First-principles data

Task: estimate the r2SCAN result for SnPtTb (Pnma) (remark: metallic, and in good metals electrons carry most of the heat).
Answer: electron thermal conductivity k$_e$ at 300 K (WF law) 19 W/m-K, K/G 2.58, v$_l$ 3.89 km s⁻¹, shear-wave speed c$_s$ 1.97 km s⁻¹, Debye sound velocity v$_D$ 2.21 km s⁻¹, Debye temperature (Θ$_D$) 235 K and minimum lattice thermal conductivity 0.56 W/m-K

Task: estimate the r2SCAN result for Al$_2$MgBaSi (Imm2) (remark: metallic, and in good metals electrons carry most of the heat).
Answer: electron thermal conductivity k$_e$ at 300 K (WF law) 14 W/m-K, K/G 1.34, v$_l$ 5.57 km s⁻¹, shear-wave speed c$_s$ 3.41 km s⁻¹, Debye sound velocity v$_D$ 3.76 km s⁻¹, Debye temperature (Θ$_D$) 390 K and minimum lattice thermal conductivity 0.84 W/m-K

Q: What does r2SCAN give for SrYRu2Si2 (P4mm) (remark: metallic, and in good metals electrons carry most of the heat)?
A: The electronic contribution to the thermal conductivity (WF law, PBEsol, 300 K) is 12 W/m-K, the K/G is 1.33, the v$_l$ is 4.47 km s⁻¹, the shear-wave speed c$_s$ is 2.74 km s⁻¹, the Debye sound velocity v$_D$ is 3.02 km s⁻¹, the Debye temperature (Θ$_D$) is 324 K and the minimum lattice thermal conductivity is 0.72 W/m-K.

Task: estimate the r2SCAN+rVV10 result for neodymium diantimonide (Cmce) (remark: metallic, and in good metals electrons carry most of the heat).
Answer: electronic thermal conductivity at 300 K from the Wiedemann–Franz law (r2SCAN) 19 W/m-K, K/G 1.89, v$_l$ 3.83 km s⁻¹, shear-wave speed c$_s$ 2.13 km s⁻¹, Debye sound velocity v$_D$ 2.37 km s⁻¹, Debye temperature (Θ$_D$) 229 K and minimum lattice thermal conductivity 0.47 W/m-K

Q: What does r2SCAN+rVV10 give for CuSrBaGe (R3m) (remark: metallic, and in good metals electrons carry most of the heat)?
A: The electronic thermal conductivity at 300 K from the Wiedemann–Franz law (r2SCAN) is 13 W/m-K, the K/G is 2.33, the v$_l$ is 2.72 km s⁻¹, the shear-wave speed c$_s$ is 1.42 km s⁻¹, the Debye sound velocity v$_D$ is 1.59 km s⁻¹, the Debye temperature (Θ$_D$) is 145 K and the minimum lattice thermal conductivity is 0.29 W/m-K.

Task: estimate the r2SCAN result for Zn$_2$Sr (I4$_1$/amd) (remark: metallic, and in good metals electrons carry most of the heat).
Answer: electron thermal conductivity k$_e$ at 300 K (WF law) 23 W/m-K, K/G 4.62, v$_l$ 3.28 km s⁻¹, shear-wave speed c$_s$ 1.34 km s⁻¹, Debye sound velocity v$_D$ 1.52 km s⁻¹, Debye temperature (Θ$_D$) 154 K and minimum lattice thermal conductivity 0.39 W/m-K

Q: What does r2SCAN give for Al$_2$Ga$_2$Ba (I4/mmm) (remark: metallic, and in good metals electrons carry most of the heat)?
A: The electronic contribution to the thermal conductivity (WF law, PBEsol, 300 K) is 27 W/m-K, the K/G is 1.37, the v$_l$ is 4.79 km s⁻¹, the shear-wave speed c$_s$ is 2.91 km s⁻¹, the Debye sound velocity v$_D$ is 3.22 km s⁻¹, the Debye temperature (Θ$_D$) is 340 K and the minimum lattice thermal conductivity is 0.74 W/m-K.

Q: What does r2SCAN give for antifluorite Rh$_2$As (remark: metallic, and in good metals electrons carry most of the heat)?
A: The electron thermal conductivity k$_e$ at 300 K (WF law) is 160 W/m-K, the K/G is 2.65, the v$_l$ is 5.60 km s⁻¹, the shear-wave speed c$_s$ is 2.81 km s⁻¹, the Debye sound velocity v$_D$ is 3.15 km s⁻¹, the Debye temperature (Θ$_D$) is 377 K and the minimum lattice thermal conductivity is 1.0 W/m-K.

Q: What does r2SCAN give for MnCuSb (F-43m) (remark: metallic, and in good metals electrons carry most of the heat)?
A: The electronic contribution to the thermal conductivity (WF law, PBEsol, 300 K) is 11 W/m-K, the K/G is 2.13, the v$_l$ is 4.39 km s⁻¹, the shear-wave speed c$_s$ is 2.36 km s⁻¹, the Debye sound velocity v$_D$ is 2.64 km s⁻¹, the Debye temperature (Θ$_D$) is 295 K and the minimum lattice thermal conductivity is 0.72 W/m-K.

Q: What does r2SCAN give for Y2Ga2Se (R-3m) (remark: metallic, and in good metals electrons carry most of the heat)?
A: The electron thermal conductivity k$_e$ at 300 K (WF law) is 23 W/m-K, the K/G is 1.36, the v$_l$ is 5.09 km s⁻¹, the shear-wave speed c$_s$ is 3.10 km s⁻¹, the Debye sound velocity v$_D$ is 3.42 km s⁻¹, the Debye temperature (Θ$_D$) is 362 K and the minimum lattice thermal conductivity is 0.79 W/m-K.

Q: What does r2SCAN give for Sr2AgSn3 (Cm) (remark: metallic, and in good metals electrons carry most of the heat)?
A: The electronic contribution to the thermal conductivity (WF law, PBEsol, 300 K) is 5.1 W/m-K, the K/G is 3.26, the v$_l$ is 3.18 km s⁻¹, the shear-wave speed c$_s$ is 1.48 km s⁻¹, the Debye sound velocity v$_D$ is 1.67 km s⁻¹, the Debye temperature (Θ$_D$) is 162 K and the minimum lattice thermal conductivity is 0.36 W/m-K.

Q: What does r2SCAN give for BaPdSi (P213) (remark: metallic, and in good metals electrons carry most of the heat)?
A: The electron thermal conductivity k$_e$ at 300 K (WF law) is 19 W/m-K, the K/G is 2.55, the v$_l$ is 4.15 km s⁻¹, the shear-wave speed c$_s$ is 2.10 km s⁻¹, the Debye sound velocity v$_D$ is 2.36 km s⁻¹, the Debye temperature (Θ$_D$) is 240 K and the minimum lattice thermal conductivity is 0.54 W/m-K.

Q: What does r2SCAN give for Al$_2$Ti$_5$C$_3$ (R$\bar{3}$m) (remark: metallic, and in good metals electrons carry most of the heat)?
A: The electron thermal conductivity k$_e$ at 300 K (WF law) is 46 W/m-K, the K/G is 1.20, the v$_l$ is 8.97 km s⁻¹, the shear-wave speed c$_s$ is 5.63 km s⁻¹, the Debye sound velocity v$_D$ is 6.20 km s⁻¹, the Debye temperature (Θ$_D$) is 782 K and the minimum lattice thermal conductivity is 2.0 W/m-K.

Q: What does r2SCAN give for Ca2PtAu (Amm2) (remark: metallic, and in good metals electrons carry most of the heat)?
A: The electron thermal conductivity k$_e$ at 300 K (WF law) is 89 W/m-K, the K/G is 2.27, the v$_l$ is 3.45 km s⁻¹, the shear-wave speed c$_s$ is 1.82 km s⁻¹, the Debye sound velocity v$_D$ is 2.03 km s⁻¹, the Debye temperature (Θ$_D$) is 210 K and the minimum lattice thermal conductivity is 0.48 W/m-K.

Q: What does r2SCAN give for Zn$_5$Rh$_7$B$_3$ (Pmma) (remark: metallic, and in good metals electrons carry most of the heat)?
A: The electronic contribution to the thermal conductivity (WF law, PBEsol, 300 K) is 48 W/m-K, the K/G is 2.44, the v$_l$ is 5.71 km s⁻¹, the shear-wave speed c$_s$ is 2.94 km s⁻¹, the Debye sound velocity v$_D$ is 3.29 km s⁻¹, the Debye temperature (Θ$_D$) is 427 K and the minimum lattice thermal conductivity is 1.2 W/m-K.

Q: What does r2SCAN give for ZrY$_2$N$_3$ (P$\bar{3}$m1) (remark: metallic, and in good metals electrons carry most of the heat)?
A: The electron thermal conductivity k$_e$ at 300 K (WF law) is 33 W/m-K, the K/G is 1.36, the v$_l$ is 7.91 km s⁻¹, the shear-wave speed c$_s$ is 4.82 km s⁻¹, the Debye sound velocity v$_D$ is 5.32 km s⁻¹, the Debye temperature (Θ$_D$) is 664 K and the minimum lattice thermal conductivity is 1.7 W/m-K.

Q: What does r2SCAN give for VNb$_3$Ta$_4$ (P4/mmm) (remark: metallic, and in good metals electrons carry most of the heat)?
A: The electron thermal conductivity k$_e$ at 300 K (WF law) is 30 W/m-K, the K/G is 3.41, the v$_l$ is 4.49 km s⁻¹, the shear-wave speed c$_s$ is 2.06 km s⁻¹, the Debye sound velocity v$_D$ is 2.33 km s⁻¹, the Debye temperature (Θ$_D$) is 266 K and the minimum lattice thermal conductivity is 0.71 W/m-K.

Task: estimate the r2SCAN result for Zr$_3$CN$_2$ (P$\bar{3}$m1) (remark: metallic, and in good metals electrons carry most of the heat).
Answer: electron thermal conductivity k$_e$ at 300 K (WF law) 47 W/m-K, K/G 1.48, v$_l$ 8.24 km s⁻¹, shear-wave speed c$_s$ 4.92 km s⁻¹, Debye sound velocity v$_D$ 5.44 km s⁻¹, Debye temperature (Θ$_D$) 700 K and minimum lattice thermal conductivity 1.9 W/m-K

Task: estimate the r2SCAN result for CuNi$_4$La$_2$B$_4$ (C2/m) (remark: metallic, and in good metals electrons carry most of the heat).
Answer: electron thermal conductivity k$_e$ at 300 K (WF law) 8.5 W/m-K, K/G 2.08, v$_l$ 5.60 km s⁻¹, shear-wave speed c$_s$ 3.03 km s⁻¹, Debye sound velocity v$_D$ 3.38 km s⁻¹, Debye temperature (Θ$_D$) 430 K and minimum lattice thermal conductivity 1.2 W/m-K

Task: estimate the r2SCAN result for Rh$_2$Si (Pnma) (remark: metallic, and in good metals electrons carry most of the heat).
Answer: electron thermal conductivity k$_e$ at 300 K (WF law) 14 W/m-K, K/G 3.01, v$_l$ 5.95 km s⁻¹, shear-wave speed c$_s$ 2.85 km s⁻¹, Debye sound velocity v$_D$ 3.21 km s⁻¹, Debye temperature (Θ$_D$) 405 K and minimum lattice thermal conductivity 1.2 W/m-K

Q: What does r2SCAN give for Rh$_6$Ti$_2$B (Fm$\bar{3}$m) (remark: metallic, and in good metals electrons carry most of the heat)?
A: The electron thermal conductivity k$_e$ at 300 K (WF law) is 42 W/m-K, the K/G is 2.08, the v$_l$ is 6.42 km s⁻¹, the shear-wave speed c$_s$ is 3.48 km s⁻¹, the Debye sound velocity v$_D$ is 3.88 km s⁻¹, the Debye temperature (Θ$_D$) is 487 K and the minimum lattice thermal conductivity is 1.3 W/m-K.

Task: estimate the r2SCAN result for TaZr$_5$C$_6$ (C2/m) (remark: metallic, and in good metals electrons carry most of the heat).
Answer: electron thermal conductivity k$_e$ at 300 K (WF law) 42 W/m-K, K/G 1.31, v$_l$ 8.05 km s⁻¹, shear-wave speed c$_s$ 4.95 km s⁻¹, Debye sound velocity v$_D$ 5.47 km s⁻¹, Debye temperature (Θ$_D$) 698 K and minimum lattice thermal conductivity 1.8 W/m-K

Q: What does r2SCAN give for Rh$_{14}$Sr$_5$B$_{10}$ (Fmmm) (remark: metallic, and in good metals electrons carry most of the heat)?
A: The electronic contribution to the thermal conductivity (WF law, PBEsol, 300 K) is 32 W/m-K, the K/G is 1.86, the v$_l$ is 6.16 km s⁻¹, the shear-wave speed c$_s$ is 3.45 km s⁻¹, the Debye sound velocity v$_D$ is 3.84 km s⁻¹, the Debye temperature (Θ$_D$) is 477 K and the minimum lattice thermal conductivity is 1.3 W/m-K.

Q: What does r2SCAN give for Pt$_2$CaB$_2$C (I4/mmm) (remark: metallic, and in good metals electrons carry most of the heat)?
A: The electron thermal conductivity k$_e$ at 300 K (WF law) is 44 W/m-K, the K/G is 2.54, the v$_l$ is 5.41 km s⁻¹, the shear-wave speed c$_s$ is 2.75 km s⁻¹, the Debye sound velocity v$_D$ is 3.08 km s⁻¹, the Debye temperature (Θ$_D$) is 390 K and the minimum lattice thermal conductivity is 1.1 W/m-K.